diamond-cubic germanium, complex of substitutional P and substitutional As (P_Ge–As_Ge), most stable geometry for each charge state
functional: DFT-HSE06
remark: the pair may not be bound
isotropic principal value of the elastic dipole (positive if it expands the crystal) (charge +2, Fermi level at the valence band top): 0.2 eV

bcc molybdenum, substitutional Li (Li_Mo)
functional: DFT-r2SCAN
remark: the same calculation in PBEsol missed its lab check
isotropic principal value of the elastic dipole (positive if it expands the crystal): -4.9 eV

rock-salt titanium nitride (Fm-3m, No. 225), Sn-on-Ti substitution (Sn_Ti)
functional: DFT-PBEsol
remark: not checked against measurements
isotropic principal value of the elastic dipole (positive if it expands the crystal): 13.1 eV

fluorite-type nickel disilicide, missing Si atom (v_Si)
functional: DFT-r2SCAN
remark: not checked against measurements
isotropic principal value of the elastic dipole (positive if it expands the crystal): -8.8 eV

zinc-blende GaAs (F-43m), interstitial Cu, in its lowest form at each charge
functional: DFT-r2SCAN
isotropic principal value of the elastic dipole (positive if it expands the crystal) (charge +1, Fermi level at the valence band top): 4.4 eV

sphalerite (zinc sulfide), Na-on-Zn substitution (Na_Zn), most stable geometry for each charge state
functional: DD-r2SCAN
remark: not checked against measurements
isotropic principal value of the elastic dipole (positive if it expands the crystal) (charge -1, Fermi level at the valence band top): 5.6 eV

B2 ruthenium aluminide, Si-on-Al substitution (Si_Al)
functional: DFT-PBEsol
remark: not checked against measurements
isotropic principal value of the elastic dipole (positive if it expands the crystal): -3.1 eV

zinc-blende SiGe (F-43m, No. 216), C-on-Si substitution (C_Si), atomically ordered alloy, global-minimum geometry for each charge state q
functional: DFT-HSE06
remark: the same atoms are lower as another defect; not checked against measurements
isotropic principal value of the elastic dipole (positive if it expands the crystal) (charge 0): -12.3 eV

3C-silicon carbide (F-43m, No. 216), Se-on-C substitution (Se_C), most stable geometry for each charge state
functional: DFT-HSE06
remark: not checked against measurements
isotropic principal value of the elastic dipole (positive if it expands the crystal) (charge +2, Fermi level at the valence band top): 19.2 eV

rock-salt zirconium nitride (Fm-3m, No. 225), interstitial O (O_i), at the lowest point of the migration energy curve
functional: DFT-PBEsol
remark: not checked against measurements
isotropic principal value of the elastic dipole (positive if it expands the crystal): 17.8 eV

C (Fd-3m), In on C's site, in its lowest form at each charge
functional: DD-r2SCAN
isotropic principal value of the elastic dipole (positive if it expands the crystal) (charge -1, Fermi level at the valence band top): 48.4 eV

diamond cubic silicon, interstitial Os (Os_i), most stable geometry for each charge state
functional: DFT-r2SCAN
isotropic principal value of the elastic dipole (positive if it expands the crystal) (charge 0): 0.6 eV